r2SCAN+rVV10 predicts that C16H22Fe3N2O20P4 in P-1 has a minimum hydrogen–oxygen bond distance d_min of 0.96 angstrom, a minimum nitrogen–hydrogen bond distance d_min of 1.03 angstrom, a minimum hydrogen–carbon bond distance d_min of 1.08 angstrom, a minimum carbon–oxygen bond distance d_min of 1.24 angstrom, a minimum C–C interatomic distance of 1.38 angstrom and a minimum phosphorus–oxygen bond distance d_min of 1.50 angstrom.
r2SCAN meta-GGA predicts that Al3Mn in Pmmn has a minimum Al–Al interatomic distance of 2.62 angstrom and a minimum manganese–aluminum bond distance d_min of 2.63 angstrom.
r2SCAN+U gives Ti2La3O7 in Fmmm a minimum titanium–oxygen bond distance d_min of 1.98 angstrom and a minimum lanthanum–oxygen bond distance d_min of 2.32 angstrom.
r2SCAN meta-GGA gives Al2RhSc in Pnma a minimum rhodium–aluminum bond distance d_min of 2.46 angstrom and a minimum scandium–rhodium bond distance d_min of 2.65 angstrom.
r2SCAN+rVV10 predicts that C10H16Ga2 in P21/c has a minimum carbon–hydrogen bond distance d_min of 1.09 angstrom, a minimum C–C interatomic distance of 1.40 angstrom and a minimum gallium–carbon bond distance d_min of 1.95 angstrom.
r2SCAN+rVV10 gives Y2AgTe in Cmcm a minimum Ag–Ag interatomic distance of 2.92 angstrom, a minimum yttrium–silver bond distance d_min of 3.06 angstrom and a minimum yttrium–tellurium bond distance d_min of 3.06 angstrom.
r2SCAN meta-GGA gives La2RhIr in P21/m a minimum rhodium–iridium bond distance d_min of 2.86 angstrom and a minimum lanthanum–iridium bond distance d_min of 2.94 angstrom.
r2SCAN meta-GGA predicts that AmBe2K2F8 in R-3m has a minimum beryllium–fluorine bond distance d_min of 1.55 angstrom, a minimum americium–fluorine bond distance d_min of 2.57 angstrom and a minimum potassium–fluorine bond distance d_min of 2.60 angstrom.
r2SCAN meta-GGA gives U3CrLi3S8 in R-3m a minimum chromium–sulfur bond distance d_min of 2.51 angstrom, a minimum lithium–sulfur bond distance d_min of 2.69 angstrom and a minimum uranium–sulfur bond distance d_min of 2.75 angstrom.
r2SCAN+U predicts that Ti3Mn5CaSr7O24 in Cm has a minimum manganese–oxygen bond distance d_min of 1.87 angstrom, a minimum titanium–oxygen bond distance d_min of 1.91 angstrom, a minimum calcium–oxygen bond distance d_min of 2.51 angstrom and a minimum strontium–oxygen bond distance d_min of 2.57 angstrom.
r2SCAN meta-GGA gives Ba4In3 in C2/c a minimum In–In interatomic distance of 3.08 angstrom, a minimum Ba–Ba interatomic distance of 3.54 angstrom and a minimum barium–indium bond distance d_min of 3.60 angstrom.
r2SCAN meta-GGA predicts that TaSrBaN3 in C2/c has a minimum tantalum–nitrogen bond distance d_min of 1.93 angstrom, a minimum strontium–nitrogen bond distance d_min of 2.52 angstrom and a minimum barium–nitrogen bond distance d_min of 2.92 angstrom.
r2SCAN meta-GGA gives RuTi4S8 in C2/m a minimum titanium–sulfur bond distance d_min of 2.38 angstrom and a minimum ruthenium–sulfur bond distance d_min of 2.39 angstrom.
r2SCAN meta-GGA gives InNiY4 in F-43m a minimum yttrium–nickel bond distance d_min of 2.81 angstrom, a minimum In–In interatomic distance of 3.18 angstrom and a minimum yttrium–indium bond distance d_min of 3.23 angstrom.
r2SCAN meta-GGA gives CaSn3P4O14 in P2_1/c a minimum phosphorus–oxygen bond distance d_min of 1.50 angstrom, a minimum tin–oxygen bond distance d_min of 2.09 angstrom and a minimum calcium–oxygen bond distance d_min of 2.30 angstrom.
r2SCAN meta-GGA gives Al7Cu5Mg in Imm2 a minimum copper–aluminum bond distance d_min of 2.48 angstrom, a minimum Cu–Cu interatomic distance of 2.50 angstrom, a minimum Al–Al interatomic distance of 2.63 angstrom and a minimum magnesium–aluminum bond distance d_min of 2.91 angstrom.